| Compound | Symmetry | Theory | Result |
|---|---|---|---|
| Co3Fe4 | I4/mmm, tetragonal | DFT-r2SCAN | dNN(Fe–Co) 2.45 Å |
| BaWF7 | P21/c | r²SCAN+U | G-modulus 9.9 GPa; tensile modulus 26.1 GPa; lateral contraction ratio ν 0.32; density 5.45 g/cc; bulk modulus under hydrostatic loading 24.0 GPa; A^U 0.63 |
| SnCr2Te4 | Fd-3m, cubic | r²SCAN+rVV10 | EFG asymmetry parameter η at the Te site 0.00 |
| Mg2Te3O8 | C2/c, monoclinic | DFT-r2SCAN | valence-band separation Ev1 − Ev2 0.12 eV |
| C19H14F2O5 | P-1, triclinic | r²SCAN+rVV10 | number of 2p electrons per carbon atom in filled states 2.6; occupied C 2p band center relative to the valence band maximum -5.72 eV; number of 1s electrons per hydrogen atom in filled states 0.7; occupied H 1s band center relative to the valence band maximum -6.22 eV; number of 2p electrons per oxygen atom in filled states 4.3; occupied O 2p band center relative to the valence band maximum -5.47 eV |
| Y3MgNi8 | R3m | DFT-r2SCAN | mean Y Bader volume 14.4 Å3; mean Mg Bader volume 6.1 Å3; mean Ni Bader volume 15.6 Å3 |
| In2Au6Ca | C2/m, monoclinic | DFT-r2SCAN | atomic volume 19.6 Å3/atom |
| Mg2NiO3 | P-3m1 | r²SCAN+U | hole eff. mass (ab plane) 1.8 mₑ; hole effective mass along the c axis 11 mₑ |
| Pt3Pd4 | C2/m, monoclinic | DFT-r2SCAN | shortest Pd–Pd distance 2.58 Å; dNN(Pd–Pt) 2.61 Å; shortest Pt–Pt distance 2.63 Å |
| YbVAs2O8 | C2/m, monoclinic | r²SCAN+U | μ0M 0.077 T; spin polarization P at the Fermi energy 100 % |
| Ba6Au3Bi | P21/m | DFT-r2SCAN | Fermi-level density of states g(EF) in the presence of SOC 0.55 per eV per atom |
| CrCs3F6 | C2/m, monoclinic | DFT-HSE06 | computed band gap 5.98 eV |